amorphous In-Zn-O with In:Zn = 1:2, Zn atom (bonded to 3 O and 1 H; to 4 O without the defect; 1.73 Å from the defect) at an O vacancy with one H 3.9 Å away (charge -1; as H on metal; the missing O was bonded to 1 In and 3 Zn; the metals nearest to the vacant site are In at 1.7 Å, Zn at 1.8 Å, In at 2.4 Å, In at 2.5 Å and Zn at 3.2 Å) / r2SCAN (remark: not checked against measurements; a learned potential made the glass; it may ionize in a larger cell; metals trap two of the electrons, and in HSE06 such forms are almost never as stable as charge +1; includes a lasting rearrangement of the glass; without the cell's charged background, about 0.2 eV higher per unit of positive charge; with the core hole its sign may differ) / initial-state chemical shift of the Zn 1s binding energy from its mean in the defect-free film: 0.76 eV / Zn 1s binding energy shift in the initial-state approximation, relative to the same atom without the defect: 0.49 eV
amorphous mixed oxide of indium, gallium and zinc in the atomic proportions 1:3:6, Zn atom (bonded to 4 O; 2.64 Å from the defect) at interstitial H (charge -1; as a hydroxyl; nearest metals Zn at 2.4 Å, Ga at 2.4 Å, Zn at 2.5 Å, Zn at 2.6 Å and Ga at 2.6 Å) / r2SCAN (remark: not checked against measurements; a learned potential made the glass; metals trap two of the electrons, and in HSE06 such forms are almost never as stable as charge +1; includes a lasting rearrangement of the glass; without the cell's charged background, about 0.2 eV higher per unit of positive charge; with the core hole its sign may differ) / initial-state chemical shift of the Zn 1s binding energy from its mean in the defect-free film: 0.32 eV / Zn 1s binding energy shift in the initial-state approximation, relative to the same atom without the defect: 0.09 eV
amorphous In-Ga-Zn oxide (In:Ga:Zn = 5:1:3), Zn atom (bonded to 5 O; 2.83 Å from the defect) at interstitial H (charge -1; as a hydroxyl; nearest metals In at 2.5 Å, In at 2.5 Å, Zn at 2.5 Å, In at 2.6 Å and In at 2.7 Å) / r2SCAN (remark: not checked against measurements; a learned potential made the glass; it may ionize in a larger cell; metals trap two of the electrons, and in HSE06 such forms are almost never as stable as charge +1; includes a lasting rearrangement of the glass; without the cell's charged background, about 0.2 eV higher per unit of positive charge; with the core hole its sign may differ) / initial-state chemical shift of the Zn 1s binding energy from its mean in the defect-free film: -0.27 eV / Zn 1s binding energy shift in the initial-state approximation, relative to the same atom without the defect: -0.28 eV
amorphous Ga-Zn-O with Ga:Zn = 1:1, Zn atom (neighbours O at 1.84, 1.86 and 2.05 Å; nearest metal Zn at 2.67 Å; 2.53 Å from the defect) at an O vacancy (charge +2; the missing O was bonded to 2 Ga and 1 Zn; nearest metals Ga at 2.0 Å, Ga at 2.1 Å, Zn at 2.5 Å, Ga at 3.3 Å and Ga at 3.4 Å) / r2SCAN (remark: not checked against measurements; a learned potential made the glass; without the cell's charged background, about 0.2 eV higher per unit of positive charge; with the core hole its sign may differ) / initial-state chemical shift of the Zn 1s binding energy from its mean in the defect-free film: 1.24 eV / Zn 1s binding energy shift in the initial-state approximation, relative to the same atom without the defect: 1.20 eV
amorphous Ga-Zn oxide (Ga:Zn = 1:5), Zn atom (bonded to 4 O; 3.99 Å from the defect) at an O vacancy holding one H (charge -1; as H on metal; the missing O was bonded to 1 Ga and 3 Zn; nearest metals Zn at 1.6 Å, Zn at 2.2 Å, Zn at 2.2 Å, Ga at 2.3 Å and Zn at 3.3 Å) / r2SCAN (remark: not checked against measurements; a learned potential made the glass; it may ionize in a larger cell; metals trap two of the electrons, and in HSE06 such forms are almost never as stable as charge +1; without the cell's charged background, about 0.2 eV higher per unit of positive charge; with the core hole its sign may differ) / initial-state chemical shift of the Zn 1s binding energy from its mean in the defect-free film: -0.14 eV / Zn 1s binding energy shift in the initial-state approximation, relative to the same atom without the defect: 0.10 eV
amorphous In-Zn-O with In:Zn = 2:1, Zn atom (with a share of the trapped electrons; neighbours O at 2.01, 2.04 and 2.09 Å; nearest metal In at 2.84 Å; 1.75 Å from the defect) at an O vacancy holding one H (charge -1; as H on metal; the missing O was bonded to 2 In and 2 Zn; nearest metals Zn at 1.8 Å, In at 1.8 Å, Zn at 2.3 Å, In at 2.3 Å and Zn at 3.3 Å) / r2SCAN (remark: not checked against measurements; a learned potential made the glass; the structure isn't a minimum in HSE06; it may ionize in a larger cell; metals trap two of the electrons, and in HSE06 such forms are almost never as stable as charge +1; without the cell's charged background, about 0.2 eV higher per unit of positive charge; with the core hole its sign may differ) / initial-state chemical shift of the Zn 1s binding energy from its mean in the defect-free film: 0.71 eV / Zn 1s binding energy shift in the initial-state approximation, relative to the same atom without the defect: 0.77 eV
amorphous Ga-Zn oxide (Ga:Zn = 1:2), Zn atom (bonded to 4 O; 2.08 Å from the defect) at an O vacancy with one H 3.8 Å away (charge -1; as H on metal; the missing O was bonded to 2 Ga and 1 Zn; the metals nearest to the vacant site are Zn at 1.7 Å, Ga at 1.8 Å, Zn at 2.1 Å, Zn at 2.4 Å and Zn at 2.8 Å) / r2SCAN (remark: not checked against measurements; a learned potential made the glass; metals trap two of the electrons, and in HSE06 such forms are almost never as stable as charge +1; without the cell's charged background, about 0.2 eV higher per unit of positive charge; with the core hole its sign may differ) / initial-state chemical shift of the Zn 1s binding energy from its mean in the defect-free film: -0.01 eV / Zn 1s binding energy shift in the initial-state approximation, relative to the same atom without the defect: 0.05 eV
amorphous In-Zn oxide (In:Zn = 1:3), Zn atom (with a share of the trapped electrons; neighbours O at 1.91, 2.03 and 2.17 Å; nearest metal Zn at 2.55 Å; 1.9 Å from the defect) at an O vacancy holding one H (charge -1; as H on metal; the missing O was bonded to 1 In and 3 Zn; nearest metals Zn at 1.9 Å, Zn at 2.1 Å, Zn at 2.1 Å, In at 2.2 Å and Zn at 3.1 Å) / r2SCAN (remark: not checked against measurements; a learned potential made the glass; it may ionize in a larger cell; metals trap two of the electrons, and in HSE06 such forms are almost never as stable as charge +1; without the cell's charged background, about 0.2 eV higher per unit of positive charge; with the core hole its sign may differ) / initial-state chemical shift of the Zn 1s binding energy from its mean in the defect-free film: 0.82 eV / Zn 1s binding energy shift in the initial-state approximation, relative to the same atom without the defect: 0.69 eV
amorphous In-Zn-O with In:Zn = 1:5, Zn atom (bonded to 4 O; 2.37 Å from the defect) at interstitial H (charge +1; as a hydroxyl; nearest metals Zn at 2.2 Å, Zn at 2.4 Å, Zn at 2.4 Å, Zn at 2.7 Å and In at 2.7 Å) / r2SCAN (remark: not checked against measurements; a learned potential made the glass; includes a lasting rearrangement of the glass; without the cell's charged background, about 0.2 eV higher per unit of positive charge; with the core hole its sign may differ) / initial-state chemical shift of the Zn 1s binding energy from its mean in the defect-free film: 0.08 eV / Zn 1s binding energy shift in the initial-state approximation, relative to the same atom without the defect: 0.40 eV
amorphous mixed oxide of indium, gallium and zinc in the atomic proportions 2:1:3, Zn atom (bonded to 4 O; to 5 O without the defect; 3.26 Å from the defect) at interstitial H (charge -1; as H on metal; nearest metals Zn at 1.7 Å, In at 1.8 Å, Zn at 2.7 Å, Zn at 2.8 Å and Zn at 3.0 Å) / r2SCAN (remark: not checked against measurements; a learned potential made the glass; usually not the lowest form at this charge; includes a lasting rearrangement of the glass; without the cell's charged background, about 0.2 eV higher per unit of positive charge; with the core hole its sign may differ) / initial-state chemical shift of the Zn 1s binding energy from its mean in the defect-free film: 0.09 eV / Zn 1s binding energy shift in the initial-state approximation, relative to the same atom without the defect: 0.33 eV
amorphous In-Ga-Zn oxide (In:Ga:Zn = 1:3:2), Zn atom (bonded to 4 O and 1 H; to 4 O without the defect; 1.97 Å from the defect) at an O vacancy holding one H (charge +1; as H on metal; the missing O was bonded to 2 Ga and 1 Zn; nearest metals Ga at 1.8 Å, Zn at 2.0 Å, Ga at 2.8 Å, Zn at 3.3 Å and Ga at 3.5 Å) / r2SCAN (remark: not checked against measurements; a learned potential made the glass; includes a lasting rearrangement of the glass; without the cell's charged background, about 0.2 eV higher per unit of positive charge; with the core hole its sign may differ) / initial-state chemical shift of the Zn 1s binding energy from its mean in the defect-free film: 0.56 eV / Zn 1s binding energy shift in the initial-state approximation, relative to the same atom without the defect: 0.31 eV
amorphous In-Ga-Zn oxide (In:Ga:Zn = 1:1:4), Zn atom (bonded to 5 O; 2.66 Å from the defect) at interstitial H (charge +1; as a hydroxyl; nearest metals Zn at 2.4 Å, Zn at 2.5 Å, Zn at 2.5 Å, Zn at 2.7 Å and In at 3.2 Å) / r2SCAN (remark: not checked against measurements; a learned potential made the glass; without the cell's charged background, about 0.2 eV higher per unit of positive charge; with the core hole its sign may differ) / initial-state chemical shift of the Zn 1s binding energy from its mean in the defect-free film: 0.39 eV / Zn 1s binding energy shift in the initial-state approximation, relative to the same atom without the defect: 0.23 eV
amorphous In-Ga-Zn oxide (In:Ga:Zn = 5:1:6), Zn atom (bonded to 4 O and 1 H; to 4 O without the defect; 1.77 Å from the defect) at two interstitial H from a split H2 (charge 0; as one H on metal and a hydroxyl; the metals nearest to either H are Zn at 1.7 Å, Zn at 1.8 Å, In at 2.7 Å, Zn at 2.7 Å and Zn at 2.7 Å) / r2SCAN (remark: not checked against measurements; a learned potential made the glass; with the core hole its sign may differ) / initial-state chemical shift of the Zn 1s binding energy from its mean in the defect-free film: 0.40 eV / Zn 1s binding energy shift in the initial-state approximation, relative to the same atom without the defect: -0.01 eV
amorphous In-Ga-Zn oxide (In:Ga:Zn = 1:2:1), Zn atom (bonded to 4 O; 2.59 Å from the defect) at interstitial H (charge -1; as a hydroxyl; nearest metals Ga at 2.4 Å, Zn at 2.6 Å, In at 3.0 Å, Ga at 3.1 Å and Ga at 3.5 Å) / r2SCAN (remark: not checked against measurements; a learned potential made the glass; it may ionize in a larger cell; metals trap two of the electrons, and in HSE06 such forms are almost never as stable as charge +1; without the cell's charged background, about 0.2 eV higher per unit of positive charge; with the core hole its sign may differ) / initial-state chemical shift of the Zn 1s binding energy from its mean in the defect-free film: -0.07 eV / Zn 1s binding energy shift in the initial-state approximation, relative to the same atom without the defect: 0.16 eV
amorphous mixed oxide of indium, gallium and zinc in the atomic proportions 2:1:2, Zn atom (bonded to 3 O; to 4 O without the defect; 1.73 Å from the defect) at an O vacancy with one H 3.5 Å away (charge -1; as H on metal; the missing O was bonded to 2 In and 1 Zn; the metals nearest to the vacant site are In at 1.6 Å, Zn at 1.7 Å, Zn at 1.8 Å, In at 3.6 Å and Zn at 4.0 Å) / r2SCAN (remark: not checked against measurements; a learned potential made the glass; metals trap two of the electrons, and in HSE06 such forms are almost never as stable as charge +1; without the cell's charged background, about 0.2 eV higher per unit of positive charge; with the core hole its sign may differ) / initial-state chemical shift of the Zn 1s binding energy from its mean in the defect-free film: 0.89 eV / Zn 1s binding energy shift in the initial-state approximation, relative to the same atom without the defect: 0.96 eV
amorphous mixed oxide of indium, gallium and zinc in the atomic proportions 1:1:2, Zn atom (bonded to 4 O; 3.72 Å from the defect) at an O vacancy holding one H (charge -1; as H on metal; the missing O was bonded to 2 Ga and 1 Zn; nearest metals Ga at 1.5 Å, Ga at 1.7 Å, Zn at 2.1 Å, Zn at 3.2 Å and Zn at 3.4 Å) / r2SCAN (remark: not checked against measurements; a learned potential made the glass; metals trap two of the electrons, and in HSE06 such forms are almost never as stable as charge +1; without the cell's charged background, about 0.2 eV higher per unit of positive charge; with the core hole its sign may differ) / initial-state chemical shift of the Zn 1s binding energy from its mean in the defect-free film: -0.50 eV / Zn 1s binding energy shift in the initial-state approximation, relative to the same atom without the defect: 0.06 eV
amorphous In-Zn-O with In:Zn = 1:1, Zn atom (bonded to 4 O; 3.31 Å from the defect) at an O vacancy holding one H (charge +1; as H on metal; the missing O was bonded to 1 In and 2 Zn; nearest metals Zn at 1.7 Å, Zn at 1.9 Å, In at 2.2 Å, Zn at 3.3 Å and Zn at 3.5 Å) / r2SCAN (remark: not checked against measurements; a learned potential made the glass; without the cell's charged background, about 0.2 eV higher per unit of positive charge; with the core hole its sign may differ) / initial-state chemical shift of the Zn 1s binding energy from its mean in the defect-free film: -0.14 eV / Zn 1s binding energy shift in the initial-state approximation, relative to the same atom without the defect: 0.20 eV